[HSE] (110)-oriented NaSrAs surface in F-43m, 10.1 Å film: surface energy σ = 0.54 J/m²
[r²SCAN] MoWRh6Al4 in I4/mmm: transverse sound velocity vt of the polycrystalline aggregate = 3.707 km/s, Debye characteristic temperature from elastic data = 513.4 K
[r²SCAN+rVV10] ScAgCr2O8 in I-4m2, vanadium atom occupying a Cr lattice site (site 2 of 2), 1 in 6: net spin magnetization integrated over the cell = 1 Bohr magnetons, maximum local spin moment = 0.279 Bohr magnetons
[r²SCAN] Pb5Sn3Te8 in Cmmm, neutral V_Te (site 1 of 5), 32-atom cell, from the pure elements: E_f = 2.02 eV
[r²SCAN+rVV10] CsGaS3 in P21/c, Ge_Ga, 1 in 8: energy of substitution = 2.22 eV
[r²SCAN] (100)-oriented TiAl5 surface in Cmmm, 7.9 Å film: work function Φ = 4.40 eV
[HSEsol] (10-10)-oriented Y3PtPd2Sn3 surface in P-62m, 6.4 Å film (remark: doubtful: it includes the strain energy of another functional's geometry): surface energy σ = 1.47 J/m²
[BEEF-vdW] CdHgZnS3 in P21 (remark: doubtful: it includes the strain energy of another functional's geometry): heat of formation = -0.52 eV per atom
[r²SCAN] InAlAsSb in Pmn21: calculated Eg (direct) = 0.781 eV
[r²SCAN+D3(BJ)-ATM+SOC] (100)-oriented LaIrRhAs2 surface in P4/nmm, 4.3 Å film (remark: doubtful: it includes the strain energy of another functional's geometry): surface energy σ = 1.15 J/m²
[DFT-LDA] (010)-oriented Ti2Ta2Zn surface in Fmmm, 8.7 Å film: D(E) averaged from about 0.2 eV below to about 0.2 eV above EF = 1.387 states/eV per atom
[r²SCAN0] InAl4P2As3 in I-4m2: calculated max. energy gap near EF = 2.776 eV, calculated energy separation between the highest filled and lowest empty states = 2.776 eV
[MACE-MPA-0 (machine-learned potential)] Ba2CuAuO4 in P4/mmm: volume = 17.6 A^3/atom
[GGA-PBEsol] Zn3Ta2O8 in C2/c, Au substituting for Zn (site 2 of 2), 1 in 6: energy of substitution = 4.71 eV
[HISS] (100)-oriented YMn4Si2 surface in Cmmm, 9.6 Å film (remark: doubtful: it includes the strain energy of another functional's geometry): surface energy σ = 2.48 J/m²
[r²SCAN] Pd6Au2Ag in C2/m, neutral V_Ag, 36-atom cell, from the pure elements: E_f = 1.41 eV